the reaction Mo((CH3)3CN)2(N(CH3)2)2* → Mo(CH3C(CH2)(CH3)N)((CH3)3CN)(N(CH3)2)2* + H* on Mo(110) precovered with 3.4 N(CH3)2 per nm² (surface cell area 1.75 nm²) was studied in r2SCAN+rVV10//rev-vdW-DF2 (remark: the same calculation in rev-vdW-DF2 missed its lab check on clean surfaces' barriers; the layer rearranges into a higher form than its reference, and a lower one may exist), where its barrier height from the adsorbed reactant to the transition state equals 0.29 eV and its energy of the activated complex relative to the reactant in the gas phase equals -0.40 eV.
Within RPBE//rev-vdW-DF2, the reaction Ru(EtCp)(dmpd)* → Ru(dmpd)* + (EtCp)* on Ru(0001) precovered with 0.6 (EtCp) per nm² (1.59 nm² cell, dmpd: 2,4-dimethylpentadienyl) (remark: DFT didn't follow the whole path; the saddle is mainly another motion than the bond's breaking; the reactant is unbound in this method, so this means little) is found to have a barrier height from the adsorbed reactant to the transition state of 1.62 eV.